1. Sr2GaTaO6 (P4/mcc): GGA-PBEsol formation energy -2.86 eV atom⁻¹
2. hexagonal tantalum tungsten oxide (TaWO4) (P-6m2, no. 187): optB88-vdW (remark: doubtful) density of states N(E) averaged over approximately EF ± 0.4 eV 0.340 states/eV per atom
3. orthorhombic Pb3SSe2 (Immm, no. 71), (001)-oriented surface, 13.0 Å film: GGA-PBE ionization potential (IP) 4.71 eV
4. CoNi (R-3m), (11-20) surface, 4.9 Å film: r²SCAN+rVV10 density of states N(E) averaged over approximately EF ± 0.2 eV 1.043 states/eV per atom, largest atomic spin magnetic moment 2.058 Bohr magnetons
5. tetragonal In4Sb2AsP (P-42m, no. 111), neutral indium-on-arsenic antisite (In(As)), 32-atom cell, from the pure elements: PET-OMat-S (machine-learned potential) ΔEf 1.45 eV
6. tetragonal ZrO2, (101)-oriented surface, 5.9 Å film: SevenNet-0+D3(BJ) (machine-learned potential) specific surface energy 1.24 J m-2 [observed: ZrO2 (tetragonal, P42/nmc): mean surface energy = 0.9 J/m² (powder, nanostructure, surface enthalpy, nanocrystalline, area from XRD crystallite size, oxide melt solution calorimetry)]
7. hexagonal intermetallic NbCo3 (P63/mmc, no. 194), (0001)-oriented surface, 8.3 Å film: RPBE vacuum work function 4.81 eV
8. orthorhombic Sb2Te3 (Pnma, no. 62), two-dimensional structure, 3 layers: SevenNet-0+D3(BJ) (machine-learned potential) cleavage energy Ecl 0.42 J m-2
9. indium antimonide (InSb), (110)-oriented surface, 9.3 Å film: PET-MAD-S 1.6 (machine-learned potential) specific surface energy 0.47 J m-2
10. orthorhombic hafnium titanium nitride (HfTiN) (Pmn21, no. 31), neutral nitrogen interstitial (N(i)), 24-atom cell: GGA-PBE density of states N(E) averaged over approximately EF ± 0.4 eV 0.505 states/eV per atom
11. monoclinic Ga6P5As (C2, no. 5), (100)-oriented surface, 17.6 Å film: MACE-MPA-0 (machine-learned potential) specific surface energy 0.74 J m-2
12. rhombohedral B6P (R-3m, no. 166), substitutional carbon on the boron site (C(B)) (next to 5 B and 1 P), 1 in 24: PBE+D3 (remark: doubtful: it includes the strain energy of another functional's geometry) substitutional energy 2.94 eV